Calculated properties

FeNi5 (P-6m2, #187) / DFT-HSE06 / DOS within ~0.2 eV of EF 0.336 states/eV per atom / DOS spin polarization near EF -36.16 % / maximum spin magnetic moment on a single atom 3.148 μ_B
Co2Sn3Pb (Fmm2), at 8 GPa / DFT-r2SCAN / DOS within ~0.2 eV of EF 0.439 states/eV per atom
Lu5C (R-3m, #166), lattice parameters set to Sc5C values / DFT-PBEsol / DOS within ~0.2 eV of EF 0.899 states/eV per atom
Ti5MoCo4 (P4/mmm), +0.75% biaxial strain in the (110) plane / DFT-r2SCAN / DOS within ~0.2 eV of EF 0.999 states/eV per atom / strain-induced change in total energy 1.237 meV per atom / average of the two in-plane principal stresses (tension taken as positive) 1.881 GPa
SrPdTe (P-6m2, #187) / DFT-r2SCAN / DOS within ~0.2 eV of EF 0.136 states/eV per atom
Ni4AgSb (C2/m, #12) / DFT-PBEsol / DOS within ~0.2 eV of EF 0.853 states/eV per atom / Hill-averaged shear modulus GH 45.61 GPa / Young's modulus (Voigt–Reuss–Hill average) 126.2 GPa / Poisson's ratio (Voigt–Reuss–Hill average) 0.383 / polycrystalline P-wave velocity 4.904 km s⁻¹ / polycrystalline shear wave velocity 2.133 km s⁻¹
TaSe4 (P4/mcc) / DFT (LDA) (remark: doubtful) / DOS within ~0.2 eV of EF 0.284 states/eV per atom
Hf3VP4 (P3m1, #156) / TM / DOS within ~0.2 eV of EF 0.478 states/eV per atom / DOS spin polarization near EF 41.64 % / maximum spin magnetic moment on a single atom 0.779 μ_B